Computed values

## tetragonal BiFeO$_{2}$S [P4mm], neutral bismuth on the iron site ($\mathrm{Bi_{Fe}}$), 30-atom supercell
DFT-PBE results
mean outward NN displacement Δr around the defect: 0.232 Å
largest host-atom relaxation distance: 0.505 Å

## Zn3SSeTe [P3m1], neutral vacancy on the Zn sublattice (V_Zn) (next to 3 Se and 1 Te), under +0.75% of biaxial strain in the (0001) plane (on the ordered crystal's own axes), 24-atom cell
DFT-PBE results
mean outward NN displacement Δr around the defect: -0.134 Å
largest host-atom relaxation distance: 0.236 Å

## trigonal Cd$_{2}$SSe [P3m1], neutral cadmium-site vacancy ($\mathrm{V_{Cd}}$) (next to 3 S and 1 Se), 32-atom supercell
DFT-r2SCAN results
mean outward NN displacement Δr around the defect: -0.087 Å
largest host-atom relaxation distance: 0.285 Å

## hexagonal WMoTe$_{4}$ [P-6m2], neutral tungsten on the tellurium site ($\mathrm{W_{Te}}$) (next to 3 W), 24-atom supercell
rev-vdW-DF2 results
mean outward NN displacement Δr around the defect: -0.268 Å
largest host-atom relaxation distance: 0.276 Å

## InGaN2 [P3m1], neutral Ga-on-In antisite (site 3 of 3), 36-atom cell
DFT-PBEsol results
mean outward NN displacement Δr around the defect: -0.162 Å
largest host-atom relaxation distance: 0.194 Å

## rhombohedral MgZnSn$_{2}$O$_{6}$ [R3], neutral magnesium on the zinc site ($\mathrm{Mg_{Zn}}$), 40-atom supercell
DFT-PBE results
remark: doubtful: the result may have an error that comes from the set-up or the analysis
mean outward NN displacement Δr around the defect: -0.016 Å

## BiRuO3 [R3c], neutral Ru vacancy, 30-atom cell
DFT-PBEsol results
mean outward NN displacement Δr around the defect: 0.099 Å
largest host-atom relaxation distance: 0.816 Å

## cubic BeCo [Pm-3m], neutral cobalt-site vacancy ($\mathrm{V_{Co}}$), 32-atom supercell
DFT-PBE results
mean outward NN displacement Δr around the defect: -0.033 Å
largest host-atom relaxation distance: 0.037 Å

## tetragonal Sr$_{2}$HfTiO$_{6}$ [I4/m], neutral titanium-site vacancy ($\mathrm{V_{Ti}}$), 40-atom supercell
DFT-PBEsol results
mean outward NN displacement Δr around the defect: 0.083 Å
largest host-atom relaxation distance: 0.153 Å

## trigonal SnPtSSe$_{3}$ [P3m1], neutral sulfur-site vacancy ($\mathrm{V_{S}}$), 24-atom supercell
PBE+D3(BJ) results
mean outward NN displacement Δr around the defect: -0.008 Å
largest host-atom relaxation distance: 0.718 Å

## tetragonal Zn$_{2}$SSe [P-4m2], neutral zinc-site vacancy ($\mathrm{V_{Zn}}$), 32-atom supercell
DFT-PBE results
mean outward NN displacement Δr around the defect: -0.073 Å
largest host-atom relaxation distance: 0.155 Å

## monoclinic LaIr$_{3}$ [C2/m], neutral lanthanum-site vacancy ($\mathrm{V_{La}}$) (20-fold site), 36-atom supercell
DFT-PBEsol results
mean outward NN displacement Δr around the defect: -0.067 Å
largest host-atom relaxation distance: 0.406 Å

## orthorhombic Si$_{5}$Ge$_{4}$Sn [Imm2], neutral germanium-site vacancy ($\mathrm{V_{Ge}}$) (next to 2 Ge and 2 Si), 50-atom supercell
DFT-r2SCAN results
mean outward NN displacement Δr around the defect: -0.286 Å
largest host-atom relaxation distance: 0.413 Å

## monoclinic TiNb$_{2}$TaC$_{4}$ [P2/m], neutral niobium-site vacancy ($\mathrm{V_{Nb}}$) (site 1 of 2), 32-atom supercell
DFT-PBE results
mean outward NN displacement Δr around the defect: 0.042 Å
largest host-atom relaxation distance: 0.093 Å

## Cs2ClBr [P4/mmm], neutral Cl-on-Br antisite, 32-atom cell
DFT-r2SCAN results
mean outward NN displacement Δr around the defect: -0.044 Å
largest host-atom relaxation distance: 0.045 Å

## laitakarite (Bi$_{4}$Se$_{3}$), neutral selenium-site vacancy ($\mathrm{V_{Se}}$) (3-fold site), (0001)-oriented, in-plane biaxial strain of +0.8%, supercell size 28 atoms
PBE+D3(BJ) results
mean outward NN displacement Δr around the defect: -0.173 Å
largest host-atom relaxation distance: 0.176 Å